First-principles data

compound & space group & system & functional & remark & result \\
\hline
amorphous SiO$_{2}$ with 4.1 × 10¹⁴ Si-CH$_{3}$ groups/cm² & - & etch step (*O)2Si(CH3)2 + H2O(g) → (*O)2Si(CH3)(OH) + CH4(g) (H2O replacing CH3), at the silicon atom that originally has 1.64 and 1.65 Å Si-O bonds and 1.84 and 1.85 Å Si-C bonds, losing the 1.85 Å bond, 1.45 nm² per cell & r2SCAN+rVV10 & not checked against measurements; one patch of a glass that a learned potential made; one site of one small amorphous model & adsorption energy of the pre-reaction complex (negative if exothermic) -0.44 eV \\
a-SiCN:H (21 at.% H, Si$_{46}$N$_{32}$C$_{26}$H$_{28}$) & - & reaction Si-C + H2 → Si-H + H-C of one molecule with one Si-C bond, for one representative 1.91 Å Si–C bond, attacked Si coordinated by 2 N and 2 C, leaving C by 1 H and 3 Si, at 97°, 112° and 127° to the breaking bond & transition-state theory on r2SCAN+rVV10 & not checked against measurements; the glass is a bond-switching model; other bonds change too; this glass's gap and easiest reactions may be those of defects; may be several orders of magnitude too high; no tunnelling or back reaction & log10(k/s⁻¹) at 25 °C, with the molecule already next to the bond -36.3; log10 of the reaction rate per bond in s⁻¹ at 25 °C, in equilibrium with the gas at 1 bar -40.1 \\
(110) surface of germanium with every outermost atom terminated by a single hydrogen atom & - & etch step (*Ge)GeF3 → *GeF + GeF2(g) (GeF2 leaving; once the site has reacted with 2 HF), 1.36 nm² slab model & RPBE//r2SCAN+rVV10 & r2SCAN+rVV10 missed its lab check on barriers & E$_{a}$ 0.41 eV \\
a-InGaZnO (In:Ga:Zn = 3:1:2) & - & O atom (bonded to 3 In and 1 Zn; 3.53 Å from the defect) at interstitial H (charge -1; as a hydroxyl; nearest metals Ga at 2.3 Å, In at 2.6 Å, In at 2.8 Å, In at 2.8 Å and Ga at 3.0 Å) & HSE06 on r2SCAN geometries & such values missed their lab check; a learned potential made the glass; it may ionize in a larger cell; metals trap two of the electrons, and in HSE06 such forms are almost never as stable as charge +1 & ¹⁷O quadrupolar coupling constant C_Q -1.54 MHz \\
BN & F-43m & C on B's site next to C on B's site, charge +1, spin 1/2, about Cs symmetry, nucleus: B with 4 N at 1.55 to 1.60 Å, 2.56 Å from the atom with the most spin, mean of 2 alike & hybrid DFT (HSE06) & - & boron-11 quadrupole coupling constant (QCC) 0.51 MHz; EFG asymmetry (V$_{xx}$ − V$_{yy}$)/V$_{zz}$ 0.19; Voronoi atomic spin population ρ 0.009 electrons; PAW-sphere s spin population of the atom 0.001 electrons; p-orbital spin population in the atom's PAW sphere 0.005 electrons \\
Si (Fd-3m) with Be on 3.12% of the Si sites (1.5×10²¹ cm⁻³) & - & periodic array of neutral dopants, at the undoped r2SCAN lattice, no spin-orbit coupling & DFT (r2SCAN) & not checked against measurements & root-mean-square matrix element for hole scattering by dopants, multiplied by the cell volume, at wavevector transfer 0.82 Å⁻¹ and 0.32 eV from the band edge 120 eV Å³ \\
anatase TiO2 & I41/amd & Bi on Ti's site, charge 0, spin 1/2, about D2d symmetry, nucleus: Bi with 6 O at 2.11 to 2.18 Å, part of the defect and with the most spin & PBEsol on HSE06 geometries & this charge is never the stable one & Voronoi atomic spin population ρ 0.183 electrons \\
the reactant complex of the gas-phase protolysis AlH(CH3)2 + PH3 → AlH(CH3)(PH2) + CH4 & - & singlet & PBE0-D3(BJ)//ωB97X-D3(BJ) & not checked against measurements & 298 K enthalpy referenced to the isolated reactants -53.2 kJ mol⁻¹ \\